Computed values

compound, space group, case, theory, remark, result
a 4-atom Mo cluster on bare monoclinic ZrO2(-111), -, "lowest form found, unreacted with the surface", r²SCAN+rVV10, this method missed its lab check; rests on an intact structure that is metastable against reacting with the surface, binding energy per atom against isolated adatoms (positive if bound) 2.17 eV; energy to detach one atom as an isolated adatom 3.20 eV
"the third transition state in the aqueous cleavage of the Si-O bond of Si-OH at a corner of the cage Si4O6, whose other corners bear H (a cluster model of SiO2) by water", -, "3 further explicit waters, in pure water, associative path; at this point: H transfer", ωB97M-V/SMD//B3LYP-D4, -, Si-O Wiberg bond order (bond to the leaving group) 0.51; intrinsic atomic orbital charge on the central Si 1.86 e; intrinsic atomic orbital charge on the leaving O -0.79 e
clean Si(001)-2x1 with its in-plane lattice constant changed by −1.5%, -, "reaction Ga (adatom) + Si (top layer) → Ga (top layer) + Si (adatom) (an adatom's exchange into the top layer), lateral cell area of 2.29 nm²", transition-state theory on RPBE//r²SCAN+rVV10, not checked against measurements; this method's largest rise lies between other states, log10 of the rate constant of crossing the barrier in s⁻¹ (400 °C) 1.6; log10 of the rate constant of crossing the barrier in s⁻¹ (600 °C) 4.3; log10 of the rate constant of crossing the barrier in s⁻¹ (800 °C) 5.9; log10 of the rate constant of crossing the barrier in s⁻¹ (1000 °C) 7.0
gaseous Al(O2CH)3, -, name: tris(formato)aluminium, G0W0@ωB97X-D3(BJ)//ωB97X-D3(BJ), -, "binding energy of occupied level 1 (counted from the highest, with levels of like energy grouped) 12.1 eV"
a-InGaZnO (In:Ga:Zn = 4:1:1), -, "O atom (bonded to 3 In; 3.76 Å from the defect) at an O vacancy with one H 2.6 Å away (charge -1; as H on metal; the missing O was bonded to 3 In and 1 Zn; the metals nearest to the vacant site are Ga at 1.7 Å, In at 1.7 Å, In at 2.5 Å, In at 2.9 Å and Zn at 3.2 Å)", r2SCAN, "not checked against measurements; a learned potential made the glass; metals trap two of the electrons, and in HSE06 such forms are almost never as stable as charge +1; without the cell's charged background, about 0.2 eV higher per unit of positive charge; with the core hole its sign may differ", initial-state O 1s binding-energy shift (relative to its element's mean in the defect-free film) -0.42 eV; initial-state O 1s binding-energy shift (relative to the same atom without the defect) -0.06 eV
free-standing (011) slab of polar orthorhombic (Pca21) Hf₀.₅Zr₀.₅O₂ with 6 cation layers, -, "polarization along c, alternating Hf and Zr planes, 1×2 supercell, 1 O²⁻ moved from the negative to the positive surface per 75 Å² cell", r²SCAN+rVV10, not checked against measurements; the bare film is only metastable, "energy change from the bare film (per pair of charges put on the faces, negative if favorable) -2.248 eV; change in ionisation energy from the bare film (from the bulk band edge, mean of both faces) -0.61 eV"
ZB GaAs, -, "Ga-on-As antisite defect paired with a Ga-on-As antisite defect, 0 charge state, spin-1, near-Cs symmetry", r²SCAN on HSE06 geometries, the ground state is unsure, net spin on all the As atoms 0.79 electrons; net spin on all the Ga atoms 1.21 electrons
gas-phase protolysis TiCpCl3 + HCl → TiCl4 + CpH, -, -, ωB97M-V//ωB97X-D3(BJ), -, Eckart tunneling factor at the highest transition state (100 °C) 1.8; Eckart tunneling factor at the highest transition state (200 °C) 1.4; Eckart tunneling factor at the highest transition state (300 °C) 1.3; Eckart tunneling factor at the highest transition state (400 °C) 1.2
W, Pm-3n, Zn migration by the interstitial mechanism, r2SCAN, not checked against measurements; activation energies built on it missed their lab check, migration barrier (in all three dimensions) 0.30 eV
HCOOH* dissociation to HCO* + OH* on Rh(211) with 1.7 acac/nm² preadsorbed, -, "1.78 nm² cell, acac: acetylacetonate", rev-vdW-DF2, not checked against measurements, reaction energy (each species adsorbed separately) -0.59 eV
reaction cyclo[C(CH3)N(CH3)SiN(CH3)]* → SiN(C(CH3)(NCH3))(CH3)* on Ni/Si-terminated NiSi(010) (axes b < a < c), -, -, r²SCAN+rVV10//rev-vdW-DF2, the same calculation in rev-vdW-DF2 missed its lab check, activation barrier from the adsorbed reactant 0.19 eV
substitutional As on the Ga site in freestanding GaSe monolayer, -, -, r²SCAN+rVV10, such values missed their lab check, transition level above valence band (0/-1) 2.05 eV; transition level below conduction band (0/-1) 0.54 eV; transition level relative to the vacuum level (0/-1) -4.03 eV
non-crystalline Ga-Zn oxide of metal composition Ga:Zn = 1:1, -, "Zn atom (bonded to 4 O; 3.90 Å from the defect) at interstitial H (charge -1; as H on metal; nearest metals Zn at 1.6 Å, Zn at 1.7 Å, Ga at 3.2 Å, Ga at 3.2 Å and Ga at 3.5 Å)", r2SCAN, "not checked against measurements; a learned potential made the glass; usually not the lowest form at this charge; includes a lasting rearrangement of the glass; without the cell's charged background, about 0.2 eV higher per unit of positive charge; with the core hole its sign may differ", initial-state Zn 1s binding-energy shift (relative to its element's mean in the defect-free film) -0.19 eV; initial-state Zn 1s binding-energy shift (relative to the same atom without the defect) 0.00 eV
K adatom defect on a suspended 1T-HfSe₂ monolayer, -, -, HSE06, "such sites, shapes and spins missed their lab check", "net spin moment (charge +1) 0.0 μB; distance from the K atom to its nearest neighbour, Se (charge +1) 3.29 Å; height of the K atom above the sheet's outer atomic plane (charge +1) 2.47 Å; Bader charge of the K atom (charge +1) 0.91 e"
amorphous In-Ga-Zn oxide (In:Ga:Zn = 2:3:1), -, "O atom (bonded to 2 In and 1 Ga; 1.70 Å from the defect) at interstitial H (charge -1; as a hydroxyl; nearest metals Ga at 2.5 Å, In at 2.7 Å, In at 2.8 Å, In at 3.0 Å and Ga at 3.0 Å)", r2SCAN, "not checked against measurements; a learned potential made the glass; it may ionize in a larger cell; metals trap two of the electrons, and in HSE06 such forms are almost never as stable as charge +1; without the cell's charged background, about 0.2 eV higher per unit of positive charge; with the core hole its sign may differ", initial-state O 1s binding-energy shift (relative to its element's mean in the defect-free film) -0.37 eV; initial-state O 1s binding-energy shift (relative to the same atom without the defect) -0.23 eV
bare Au(111) surface, -, "ordered monolayer of the alcohol C8H18O (R-OH → RO* + ½ H2, R = octyl), molecular coverage 5.49 nm⁻², 2 per periodic cell", rev-vdW-DF2, not checked against measurements; without the herringbone reconstruction, "reaction energy per molecule (from the uncoated surface and the gas, negative if favourable) 0.24 eV; reaction energy per area (from the uncoated surface and the gas, negative if favourable) 1.3 eV/nm²; work function of the uncoated surface 5.48 eV"
gaseous CoCp(PMe3), -, name: (cyclopentadienyl)(trimethylphosphine)cobalt, ωB97X-D3(BJ), -, shortest Co-C distance (center to ligand) 2.128 Å; longest Co-C distance (center to ligand) 2.225 Å; Co-P distance 2.182 Å; Cp-Co-P angle 139 degrees
acetylacetone (enol) adsorbed on bare rutile GeO2(110), -, "coverage 0.93 per nm², reacted: split into C5H7O2 (on Ge) and H (on O), 1 O-H bond opened", ωB97M-V//r²SCAN+rVV10, depends on the slab's thickness; other products may be lower, reactive adsorption energy from the gas (negative if exothermic) -2.83 eV
O vacancy near the interface of orthorhombic Hf₀.₅Zr₀.₅O₂(100) on amorphous Al₂O₃, -, "0.0 Å into the amorphous Al2O3 from interface 1, total charge +2, reaction: H in the O vacancy + H on a nearby anion → the vacancy + H2", HSE06, one path at one site in one model; not checked against measurements, forward barrier 1.15 eV; reverse barrier 0.16 eV; reaction energy (final less initial state) 0.98 eV
amorphous HfO2 with 6.7 F per nm², -, "surface O atom (bonded to N of the adsorbate; 0.8 Å above the adsorbate-free surface's top heavy atom) beside reacted NF3 (split into NO (with O from the slab, with no bond to the surface) and 3 × F (on Hf)), coverage 0.84 per nm²", r²SCAN+rVV10, "one small patch, and a learned potential made the glass; the surface is metastable, as it has a lower form; other products may be lower", bond length O-N (to the adsorbate) 1.09 Å
4H polytype of SiC (P6₃mc) with thallium substituted for 2.78% of its silicon atoms (1.3×10²¹ dopants per cm³), -, "periodic supercell, dopant charge state q = 0, h site next to 4 C, undoped r2SCAN cell parameters, site point group 3m, SOC not included", LAK on r²SCAN geometries, "not checked against measurements; another form is close in energy, and other methods may prefer it; the valence band edge is ill-defined", calculated mean energy of the lowest minority-spin impurity band in the gap (above the valence band edge) 0.12 eV; calculated bottom of the lowest minority-spin impurity band in the gap (above the valence band edge) -0.02 eV; calculated top of the lowest minority-spin impurity band in the gap (above the valence band edge) 0.65 eV; filling of the lowest minority-spin impurity band in the gap 82 %; share on Tl of the lowest minority-spin impurity band in the gap 16 %; share on Tl's neighbors of the lowest minority-spin impurity band in the gap 34 %
"Ru/o-Hf₀.₅Zr₀.₅O₂/Ru stack in short circuit ((111)-oriented Pca2_1 film, (0001)-oriented metal)", -, "6 cation planes thick, ordered alloy, hcp Ru strained to fit the film, abrupt single-domain model, polarization counted from cubic fluorite, with Zn in place of all the outermost cations and 1 O removed for each outermost cation at its top interface, polarized away from the top interface, planes counted from the interface that the polarization points away from", r²SCAN+rVV10, not checked against measurements, mean cation Bader charge in cation plane 1 1.10 e; mean cation Bader charge in cation plane 2 2.67 e; mean cation Bader charge in cation plane 3 2.68 e; mean cation Bader charge in cation plane 4 2.68 e; mean cation Bader charge in cation plane 5 2.68 e; mean cation Bader charge in cation plane 6 2.55 e
cubic Dy₂O₃, -, "Rh atom occupying a Dy lattice site, Wyckoff 8a site, 6-fold coordinated by O, mean neighbour distance 2.28 Å", r2SCAN, -, "distance from the Rh atom to its nearest neighbour, O (charge +3) 1.98 Å; displacement of the Rh atom from the lattice site (charge +3) 0.00 Å; distance from the Rh atom to its nearest neighbour, O (charge -3) 2.04 Å; displacement of the Rh atom from the lattice site (charge -3) 1.26 Å; distance from the Rh atom to its nearest neighbour, O (charge -4) 2.08 Å; displacement of the Rh atom from the lattice site (charge -4) 1.37 Å"
gaseous Cu(acac)(PMe3)⁺, -, "doublet, cation of: (acetylacetonato)(trimethylphosphine)copper", ωB97X-D3(BJ), -, Hirshfeld charge on the Cu atom 0.61 e; Hirshfeld charge on the acetylacetonato ligand -0.07 e; Hirshfeld charge on the trimethylphosphine ligand 0.46 e; Hirshfeld spin population on the Cu atom 0.65; Hirshfeld spin population on the acetylacetonato ligand 0.29; Hirshfeld spin population on the trimethylphosphine ligand 0.07